Simulation summary

orthorhombic La2Ti2O7 (Cmc2_1) by DFT-HSE06 => magnetic moment per atom 0.00 μ_B/atom